{"compound": "Cd2Te3Zn", "space_group": "I-4m2", "system": "-2% uniaxial strain along [001]", "method": "bond-order (force field)", "lowest optical phonon frequency at Γ (imaginary shown as negative) [cm-1]": 60.53}